Computed values

Au2CaSrAs2 [#44] by LDA (remark: doubtful: it includes the strain energy of another functional's geometry) -> ΔEf -0.9 eV/atom
WP [#194], initial structure: NiAs type by optB88-vdW -> ΔEf -0.3 eV/atom
GaAg2Ti [#194] by PBEsol -> ΔEf 0.0 eV/atom
SnPt8 [#139] by HSE06 -> ΔEf -0.2 eV/atom
LiAuO2 [Cmcm] by RPA@r2SCAN -> ΔEf -0.8 eV/atom
Ag4Pt5 [#139] by SG4 -> ΔEf 0.0 eV/atom
ZnRhMg [#6] by HSE06 -> ΔEf -0.5 eV/atom
Sn3S5Te [#156] by optB88-vdW -> ΔEf -0.4 eV/atom
GaMgAsO [#29] by r2SCAN -> ΔEf -1.4 eV/atom
Au2PtHf [#123] by LDA -> ΔEf -0.4 eV/atom
Zn2PtY3 [#164] by PET-OMat-S (machine-learned potential) -> ΔEf -0.7 eV/atom
Pt3Rh6Mo2Cr [#12] by PBEsol -> ΔEf -0.2 eV/atom
TiSSe [#164] by LDA -> ΔEf -1.3 eV/atom
Bi2Mg6N [#225] by PET-OMAD-S (machine-learned potential) -> ΔEf -0.4 eV/atom
Sr2CaSe3 [P-3m1] by WC -> ΔEf -2.2 eV/atom
GaTi2O [#160] by PBEsol -> ΔEf -1.6 eV/atom
In2SnPd [#65] by LDA (remark: doubtful: it relaxed to a cell whose proportions differ from the given one's by over 8%) -> ΔEf -0.1 eV/atom
Al3InN3P [#6] by optB86b-vdW (remark: doubtful: it includes the strain energy of another functional's geometry) -> ΔEf -0.9 eV/atom
V4C3 [#65] by vdW-DF2 (remark: doubtful: it includes the strain energy of another functional's geometry) -> ΔEf -0.5 eV/atom
TlYSe2 [#194] by PET-OMat-S (machine-learned potential) -> ΔEf -1.4 eV/atom
PdMgF6 [#225] by PBEsol -> ΔEf -2.1 eV/atom
Sn2Co2Sr [#139] by SevenNet-l3i5 (machine-learned potential) -> ΔEf -0.2 eV/atom
LuBa2SbO6 [#225] by PBEsol -> ΔEf -2.8 eV/atom
ordered Hf0.5Ti0.5Te2 [#44] by TPSS (remark: doubtful: it includes the strain energy of another functional's geometry) -> ΔEf -0.6 eV/atom
ScCuAg2 [P4mm] by r2SCAN -> ΔEf -0.1 eV/atom
ZrInF5 [#44] by r2SCAN -> ΔEf -3.3 eV/atom
TiTe3 [#123] by SevenNet-0 (machine-learned potential) -> ΔEf -0.1 eV/atom
ordered Ge0.6Si0.4 [#166] by PBEsol -> ΔEf 0.0 eV/atom
CrMo2W [#216] by BEEF-vdW -> ΔEf 0.1 eV/atom
Ga5N4As [#44] by PBEsol -> ΔEf -0.4 eV/atom
VPdGe [P-62m] by MACE-MPA-0 (machine-learned potential) (remark: not the ground state; doubtful: it relaxed to a cell whose proportions differ from the given one's by over 8%) -> ΔEf -0.3 eV/atom
AlTa [#141] by PBEsol -> ΔEf -0.2 eV/atom [experimental value: AlTa (phase not stated): formation enthalpy -19.2 kcal/mol (298 K)]